An O atom (bonded to 1 In, 1 Ga and 1 Zn; 2.85 Å from the defect) at an O vacancy holding two H (charge +2; as one H on metal and a hydroxyl; the missing O was bonded to 2 In, 1 Ga and 1 Zn; nearest metals In at 2.0 Å, Zn at 2.1 Å, Ga at 2.3 Å, In at 2.8 Å and Zn at 3.2 Å) in InGaZnO4 (amorphous) was studied in DFT-r2SCAN (remark: not checked against measurements; a learned potential made the glass; without the cell's charged background, about 0.2 eV higher per unit of positive charge; with the core hole its sign may differ), where its initial-state O 1s binding-energy shift (relative to its element's mean in the defect-free film) equals -0.17 eV and its initial-state O 1s binding-energy shift (relative to the same atom without the defect) equals 0.08 eV.